{"formula": "CO adsorbed on Mo/N-terminated β-Mo2N(001)", "xc": "detailed balance with unit sticking on RPBE//rev-vdW-DF2", "remark": "the same calculation in rev-vdW-DF2 missed its lab check on binding energies", "log10 of the desorption rate constant in s⁻¹ at 200 °C": 2.0, "log10 of the desorption rate constant in s⁻¹ at 300 °C": 4.5, "log10 of the desorption rate constant in s⁻¹ at 400 °C": 6.2}
{"formula": "amorphous SiO2 bearing 4.1 silicon-bound CH3 groups per square nanometer", "case": "Cl atom (bonded to Hf; Cl-Hf 2.40 Å; one of 2 alike) of intact adsorbed HfCl4, coverage 0.69 × 10¹⁴ cm⁻²", "xc": "r2SCAN ΔSCF on r2SCAN+rVV10 geometries", "remark": "not checked against measurements; one small patch, and a learned potential made the glass; at best metastable, as a reacted form is lower", "Cl 2p3/2 core-level shift with respect to Hf-bound Cl in gaseous HfCl4 [eV]": -2.93, "initial-state component of the Cl 2p3/2 binding energy shift with respect to Cl bound to Hf in gaseous HfCl4 [eV]": -2.12, "core-hole screening part of the Cl 2p3/2 CLS relative to Cl bonded to Hf in an isolated HfCl4 molecule [eV]": -0.81}